According to r2SCAN, cubic lanthanum scandium aluminum oxide La₃Sc₂Al₃O₁₂ (space group Ia3̄d) (temperature: 200) has a Γ_4ph/Γ_total of heat-carrying phonons at 200 K (r2SCAN, BTE) of 2.0 %.